First-principles data

r2SCAN gives CaPdCu2Ga4 [R-3m] a mean Bader basin volume V_Bader of Ca of 15.0 Å3, a mean Bader basin volume V_Bader of Pd of 17.3 Å3, a mean Bader basin volume V_Bader of Cu of 15.2 Å3 and a mean Bader basin volume V_Bader of Ga of 18.5 Å3.
r2SCAN gives MoNb10 [C2/m, #12] a mean Bader basin volume V_Bader of Nb of 17.6 Å3 and a mean Bader basin volume V_Bader of Mo of 19.6 Å3.
r²SCAN+U predicts that Ac3CeO6 [R-3, #148] has a mean Bader basin volume V_Bader of Ce of 18.6 Å3, a mean Bader basin volume V_Bader of Ac of 24.0 Å3 and a mean Bader basin volume V_Bader of O of 18.1 Å3.
r2SCAN predicts that AgO2Tl [R-3m, #166] has a mean Bader basin volume V_Bader of Tl of 15.8 Å3, a mean Bader basin volume V_Bader of Ag of 23.1 Å3 and a mean Bader basin volume V_Bader of O of 13.1 Å3.